Computed values

We ran MACE-MPA-0 (machine-learned potential) on C1 Nb1 S1 V1 (R3m) and found that its C44 is 51.78 GPa, its polycrystalline Poisson's ratio ν (Hill average) is 0.287, its aggregate compressional wave velocity VP is 6.068 km s⁻¹, its transverse sound velocity vt of the polycrystalline aggregate is 3.315 km s⁻¹ and its θD from the mean sound velocity is 470.0 K. We ran PBEsol on rock salt lanthanum monotelluride and found that its C44 is 8.07 GPa, its direction-averaged ωp is 4.975 eV, its direction-averaged resistivity scaling figure of merit (ρ0λ) is 13.69 10⁻¹⁶ Ω m² and its polycrystalline Poisson's ratio ν (Hill average) is 0.332.